CsTbS2 [R-3m]
functional: r2SCAN+rVV10
bulk modulus B0: 48 GPa

AlAuS₂ [C2/c]
functional: r2SCAN
me* (DOS): 0.36 m_0
300 K effective density of conduction-band states NC: 5.4e+18 per cm³
gap to the next-higher conduction band: 1.97 eV
hole effective mass: 0.54 m_0
mdh*: 1.8 m_0
effective density of states in the valence band at 300 K: 5.8e+19 per cm³

SnMn₅O₈ [C2]
functional: r2SCAN+U
elastic modulus c46: 0.8 GPa

KSrFeF6 [P312]
functional: r2SCAN+U shifted to the HSE06 gap
no(589 nm): 1.46
refractive index for 589 nm light polarised parallel to the c-axis: 1.45

Sn₃RhY₃Ge₂ [P6̄2m]
functional: r2SCAN
volumetric mass density: 7.11 g cm⁻³

C₂H₂₄Co₂N₂₂O₈ [P1̄]
functional: r2SCAN+rVV10
E(VB) − E(VB−1): 0.06 eV

Mg3PuZr2N6 [C2/m]
functional: r2SCAN
mean atomic volume: 12.0 Å³ per atom

CrNiMg₃₀O₃₂ [P4/mmm]
functional: r2SCAN+U
Ni local moment: 1.69 μ_B
Cr local moment: 3.17 μ_B

LiAcPuO6 [P312]
functional: r2SCAN shifted to the HSE06 gap + spin-orbit coupling
no(589 nm): 2.70
refractive index for 589 nm light polarised parallel to the c-axis: 2.19

tI32-BaGe₃
functional: r2SCAN
reflectance (λ = 450 nm): 53 %
reflectance (λ = 550 nm): 58 %
reflectance (λ = 633 nm): 59 %
reflectance (λ = 650 nm): 60 %

La2YCu [P4mm]
functional: r2SCAN
ρ × λ (worst axis): 85.4 ×10⁻¹⁶ Ω m²

CuGaAl4Se8 [P-42m]
functional: r2SCAN
convex hull distance ΔE_hull: 9 meV/atom
E_coh: 3.83 eV atom⁻¹
volumetric mass density: 4.34 g cm⁻³

AuNi₄Y₂As₃ [P4̄m2]
functional: r2SCAN
free-carrier plasma energy without interband screening: 3.85 eV
lowest of the three principal unscreened plasma energies: 2.85 eV
lowest plasmon energy: 15.90 eV
solar absorptivity of the opaque material: 45 %
visible light transmittance of a 10 nm film: 30 %
width of the hyperbolic region: 0.00 eV

C₁₂H₁₀B₂N₂O₂ [P2₁/c]
functional: r2SCAN+rVV10
me* (DOS): 6.3 m_0
300 K effective density of conduction-band states NC: 3.9e+20 per cm³
gap to the next-higher conduction band: 0.00 eV
hole effective mass: 2.4 m_0
mdh*: 5.2 m_0
effective density of states in the valence band at 300 K: 3e+20 per cm³

Ga₃Au₄PdBa₂ [P4̄m2]
functional: r2SCAN
avg. Bader vol. (Ba): 25.3 Å3
avg. Bader vol. (Pd): 21.1 Å3
avg. Bader vol. (Au): 26.2 Å3
avg. Bader vol. (Ga): 17.1 Å3

CuCoMnGe₂ [Pmma]
functional: r2SCAN
maximum spin moment within an atomic sphere: 3.23 μ_B